- gaseous RuCl3I: PBE0-D3(BJ)//ωB97X-D3(BJ) (remark: a ground state's spin is unsure) spin-state energy of the triplet with respect to the singlet 14.7 kJ/mol, energy of the quintet relative to the singlet 11.2 kJ/mol
- gaseous Rh(OOH)Cl2: PBE0-D3(BJ)//ωB97X-D3(BJ) (remark: a ground state's spin is unsure) spin-state energy of the triplet with respect to the singlet 0.8 kJ/mol